Computed values

crystal	case	method	remark	ε(0/-1) − E_VBM, Si [eV]
N on Si's site near the interface of SiO2 on Si(001) (model 2)	3.1 Å deep in Si, measured from interface 1	DFT-r2SCAN	one site in one model; the same calculation in HSE06 missed its lab check	0.66